Calculated properties

DFT (PBEsol) run on triclinic cadmium magnesium zinc oxide Cd2MgZnO4 (P1, #1) finished: cell volume per atom = 14 Å^3/atom
TM run on orthorhombic W3VS6Se2 (Imm2, #44), neutral S-on-Se antisite (S_Se), vs. pure elements, 24 atoms/cell (remark: doubtful: it includes the strain energy of another functional's geometry) finished: formation energy = -0.5 eV
r2SCAN+rVV10+SOC run on hexagonal niobium sulfide Nb3S4 (P63/m, #176), substitutional Br impurity at the S site (BrS) (6-fold site), dopant: Br, 12.5% finished: DOS near EF (about ±0.4 eV) = 0.319 states/eV per atom
MACE-MPA-0 (machine-learned potential) run on orthorhombic Sc-Zr-Co compound ScZr2Co (Pnma, #62) finished: cell volume per atom = 20 Å^3/atom
SevenNet-l3i5 (machine-learned potential) run on monoclinic calcium zirconium titanium oxide CaZrTi2O7 (C2, #5), neutral O self-interstitial (O_i), vs. pure elements, 33 atoms/cell finished: formation energy = 1.0 eV
DFT (PBEsol) run on IrRhAl4, (010) film, about 7 Å thick (on the ordered crystal's own axes), with Ni for the outermost Al finished: DOS near EF (about ±0.2 eV) = 1.204 states/eV per atom, degree of spin polarisation around EF = -29.86 %, largest local spin magnetic moment μ_spin = 0.315 μB
r2SCAN+SOC run on TaIr2Ga (P4/mmm), neutral Ta vacancy, 32-atom cell finished: DOS near EF (about ±0.4 eV) = 0.409 states/eV per atom
HSE03 run on (001)-oriented orthorhombic calcium scandium oxide Ca2ScO3 surface (Immm, #71), 4.9 Å thick layer finished: work function Φ = 3.1 eV
DFT (r2SCAN) run on tetragonal cadmium tin tungsten oxide CdSnWO6 (P42nm, #102), neutral O-site vacancy (VO) (3-fold site), periodic cell with 36 atoms finished: mean outward relaxation of the nearest neighbours around the defect = -0.198 Å, maximum host-atom displacement Δr_max = 0.482 Å
SevenNet-l3i5 (machine-learned potential) run on monoclinic Ga3AlAs2Sb2 (Cm, #8) (remark: without LO-TO splitting) finished: top zone-centre optical mode = 315 cm^-1
DFT-LDA run on tetragonal Sc-Ni-Ga compound Sc3Ni2Ga (P4/mmm, #123) finished: DOS near EF (about ±0.4 eV) = 0.693 states/eV per atom
DFT (PBEsol) run on BiAl2BO6 (C2) finished: formation enthalpy = -2.4 eV/atom
HSE12s run on (100)-oriented tetragonal Ag-Cu compound Ag3Cu4 surface (I4/mmm, #139), 4.2 Å thick layer (remark: doubtful: it includes the strain energy of another functional's geometry) finished: E_surf = 1.1 J/m2
DFT (r2SCAN) run on Cd5Zn3Se2Te6 (R3m), neutral Cd vacancy (site 4 of 5), 48-atom cell (remark: doubtful: the moment doesn't fit the electron count, so bands are partly filled on this k-mesh) finished: total magnetization of the cell = 0.785 μB, largest local spin magnetic moment μ_spin = 0.098 μB
hybrid DFT (HSE06) run on PtAg3Zn4 (P4/mmm), (110) surface, 8.2 Å film (remark: doubtful) finished: DOS near EF (about ±0.2 eV) = 0.260 states/eV per atom
PET-OMAD-S (machine-learned potential) run on tetragonal sodium mercury tin selenide Na2HgSnSe4 (I-4, #82) finished: lowest optical phonon frequency at Γ (imaginary shown as negative) = 28.42 cm^-1
r2SCAN+D3(BJ) run on TiS2I2, substitutional vanadium impurity at the Ti site in a sheet, site fraction 1/8 finished: total magnetization of the cell = 1 μB, largest local spin magnetic moment μ_spin = 1.205 μB
hybrid DFT (HSE06) run on tetragonal AgCuInGaTe4 (I-4, #82), substitutional Hg impurity at the Ga site (HgGa), dopant: Hg, 20% finished: theoretical largest eigenvalue gap in the neighborhood of the Fermi level = 0.991 eV, theoretical energy of the lowest unoccupied state relative to the highest occupied state = 0.000 eV
DFT (r2SCAN) run on hexagonal WO3 (P6/mmm, #191), substitutional Ti impurity at the W site (TiW), dopant: Ti, 16.7% finished: length of lattice vector a = 7.394 Å, unit-cell parameter c = 3.810 Å, average bond length at the dopant site (6 nearest neighbors) = 1.937 Å, atomic volume change ΔΩ/Ω0 = 0.763 %
PET-OMAD-S (machine-learned potential) run on MgNiO3 (R-3) finished: G_Hill = 89.46 GPa, E_Hill = 228.9 GPa, elastic stiffness c11 = 313.5 GPa, elastic stiffness c12 = 133.3 GPa, elastic stiffness c13 = 109.2 GPa, elastic stiffness c33 = 245.1 GPa
hybrid DFT (HSE06) run on monoclinic Ga7P4AsSb2 (Cm, #8) finished: theoretical largest eigenvalue gap in the neighborhood of the Fermi level = 1.188 eV, theoretical energy of the lowest unoccupied state relative to the highest occupied state = 1.188 eV
DFT-LDA run on tetragonal Sb2H8IBr (P4mm, #99) (remark: doubtful: it includes the strain energy of another functional's geometry) finished: energy of mixing ΔE_mix (reference states: SbH4Br and SbH4I, both in space group P4/nmm) = 6.589 meV atom⁻¹
DFT (PBEsol) run on monoclinic CdSbSe2I (C2/m, #12), neutral I-site vacancy (VI), periodic cell with 30 atoms finished: theoretical largest eigenvalue gap in the neighborhood of the Fermi level = 1.074 eV, theoretical energy of the lowest unoccupied state relative to the highest occupied state = 0.000 eV
rVV10 run on monoclinic W3Mo2S7Se3 (Cm, #8) finished: theoretical minimum direct energy gap = 1.277 eV